Computed values

orthorhombic Cu2Rh3CoMo2 in #21 | DFT-LDA (remark: doubtful: it includes the strain energy of another functional's geometry) | formation energy per atom: -0.07 eV atom⁻¹
orthorhombic NiPt6Mn2 in #69 | MACE-MPA-0 (machine-learned potential) (remark: not the ground state) | formation energy per atom: -0.29 eV atom⁻¹
monoclinic RuTa2Si2 in #12 | DFT (PBEsol) | formation energy per atom: -0.60 eV atom⁻¹
monoclinic ZnLiRbO2 in #12 | DFT (PBEsol) | formation energy per atom: -1.55 eV atom⁻¹